Computed values

Q: What does r²SCAN+U give for CuMoO4 (space group P-1)?
A: The density is 4.84 g/cm³ and the energy above competing phases is 17 meV/atom.

Task: estimate the r²SCAN result for Zn2GaGeI3 (space group Pmm2).
Answer: magnetic moment 0.00 μB per atom

Q: What does r²SCAN+rVV10 give for HgCdAsBr (space group Pmc2$_1$, No. 26)?
A: The electrons' distance to the next band at their edge is 0.61 eV, the holes' least distance to the next band, among the states near their edge is 0.36 eV, the hole mass in the lightest direction is 0.19 mₑ, the hole mass in the heaviest direction is 4.33 mₑ, the distance from the holes' edge to the other spin's is 0.00 eV and the holes' distance to the next band at their edge is 0.61 eV.

Q: What does PBEsol give for Rb2Zn2As2Br (space group I4/mmm)?
A: The resistivity at 300 K of a square wire 8 nm wide is 34.2 μΩ cm.

Q: What does r²SCAN+rVV10 give for YBi$_3$Te$_6$ (space group R-3m, No. 166)?
A: The shear modulus is 17 GPa and the Young's modulus is 43 GPa.

Task: estimate the a fit to the RPA's screening (on r²SCAN's bands) result for SrThAs2 (space group R-3m).
Answer: inverse range of the screening 1.23 Å⁻¹

Task: estimate the r²SCAN result for Zr$_2$CO (space group C2/c, No. 15).
Answer: phonon-limited resistivity at 300 K along the best direction in r2SCAN 16.51 μΩ cm

Task: estimate the r²SCAN result for RhIr$_3$Sb$_4$Se$_4$ (space group R3, No. 146).
Answer: magnetic moment 0.00 μB per atom